1. YAu2Be2 (space group P4/nmm): DFT (PBEsol) ρ 10.46 g cm⁻³, energy relative to competing phases 42 meV atom⁻¹, total DOS at the Fermi energy 0.50 per eV per atom
2. rhombohedral elemental phosphorus: r²SCAN+rVV10 ρ 3.26 g cm⁻³, energy relative to competing phases 59 meV atom⁻¹, E_coh per atom 3.49 eV per atom, total DOS at the Fermi energy 0.13 per eV per atom [observed: P (phase not stated): cohesive energy 3.261 eV per atom (atomisation enthalpy at 298 K); P (yellow, I-43m): density 1.83 g/cm³ (288 to 293 K)]
3. InRh3S6 (space group I41/amd): r²SCAN+rVV10 ρ 5.29 g cm⁻³, energy relative to competing phases 44 meV atom⁻¹, E_coh per atom 4.49 eV per atom
4. Cs3Cu5O4 (space group C2/m): r2SCAN meta-GGA ρ 4.82 g cm⁻³, energy relative to competing phases 124 meV atom⁻¹, E_coh per atom 3.57 eV per atom
5. SnP2S6 (space group R3): r²SCAN+rVV10 ρ 3.04 g cm⁻³, energy relative to competing phases -48 meV atom⁻¹, E_coh per atom 3.60 eV per atom
6. La2GeS (space group I41/amd): r2SCAN meta-GGA ρ 5.58 g cm⁻³, energy relative to competing phases -12 meV atom⁻¹, total DOS at the Fermi energy 0.19 per eV per atom
7. Ti6GaSbH2 (space group I4/mmm): r2SCAN meta-GGA ρ 5.79 g cm⁻³, E_coh per atom 4.29 eV per atom, total DOS at the Fermi energy 0.691 per eV per atom
8. Zr4Ru7As6 (space group Im-3m): r2SCAN meta-GGA ρ 9.39 g cm⁻³, energy relative to competing phases -25 meV atom⁻¹, E_coh per atom 5.72 eV per atom, total DOS at the Fermi energy 0.48 per eV per atom
9. Ni2PdP (space group Cmcm): r2SCAN meta-GGA ρ 8.94 g cm⁻³, energy relative to competing phases -25 meV atom⁻¹, E_coh per atom 4.68 eV per atom, total DOS at the Fermi energy 0.41 per eV per atom
10. Re5RuB12 (space group P-62m): r2SCAN meta-GGA ρ 11.87 g cm⁻³, energy relative to competing phases -3 meV atom⁻¹, E_coh per atom 7.01 eV per atom, total DOS at the Fermi energy 0.15 per eV per atom
11. Ca2SnGeTe4 (space group Cmmm): r²SCAN+rVV10 ρ 5.31 g cm⁻³, energy relative to competing phases 39 meV atom⁻¹, E_coh per atom 3.76 eV per atom
12. ZnAlF5 (space group C2/c): r2SCAN meta-GGA ρ 3.95 g cm⁻³, energy relative to competing phases 41 meV atom⁻¹, E_coh per atom 4.63 eV per atom
13. Cu6In5AlO12 (space group P-31m): r²SCAN+U ρ 6.24 g cm⁻³, energy relative to competing phases 34 meV atom⁻¹
14. NaLaPt2O6 (space group R3): r2SCAN meta-GGA ρ 8.06 g cm⁻³, energy relative to competing phases 93 meV atom⁻¹
15. TaNbC (space group P3m1): r2SCAN meta-GGA ρ 11.33 g cm⁻³, energy relative to competing phases 3 meV atom⁻¹, E_coh per atom 7.98 eV per atom, total DOS at the Fermi energy 0.23 per eV per atom
16. La3AlO (space group Pm-3m): r²SCAN+rVV10 ρ 6.04 g cm⁻³, energy relative to competing phases -34 meV atom⁻¹, E_coh per atom 5.34 eV per atom, total DOS at the Fermi energy 0.48 per eV per atom
17. Bi4CuRh4SnIr3Te3Se8 (space group R3): r²SCAN+rVV10 ρ 10.07 g cm⁻³, energy relative to competing phases 23 meV atom⁻¹, E_coh per atom 4.30 eV per atom
18. CoWTe4 (space group P21/m): r²SCAN+rVV10 ρ 8.38 g cm⁻³, energy relative to competing phases 45 meV atom⁻¹, E_coh per atom 4.01 eV per atom, total DOS at the Fermi energy 0.36 per eV per atom
19. Cd3InGa2As3S3 (space group Pmm2): r2SCAN meta-GGA ρ 5.06 g cm⁻³, energy relative to competing phases 29 meV atom⁻¹, E_coh per atom 2.99 eV per atom
20. Ag6Sn3Ge4Si3P12 (space group R3): r²SCAN+rVV10 ρ 5.19 g cm⁻³, energy relative to competing phases -1 meV atom⁻¹, E_coh per atom 3.78 eV per atom
21. Sc15CO6N8 (space group Immm): r2SCAN meta-GGA ρ 4.38 g cm⁻³, E_coh per atom 6.69 eV per atom, total DOS at the Fermi energy 0.19 per eV per atom
22. ZnIn3AsS4 (space group P1): r²SCAN+rVV10 ρ 4.52 g cm⁻³, energy relative to competing phases 43 meV atom⁻¹, E_coh per atom 3.47 eV per atom
23. LiAg2Sb (space group I4/mmm): r2SCAN meta-GGA ρ 7.59 g cm⁻³, energy relative to competing phases 43 meV atom⁻¹, E_coh per atom 2.67 eV per atom, total DOS at the Fermi energy 0.19 per eV per atom
24. beta-hafnium molybdate (space group C2/c): r2SCAN meta-GGA ρ 5.83 g cm⁻³, energy relative to competing phases -6 meV atom⁻¹, E_coh per atom 6.22 eV per atom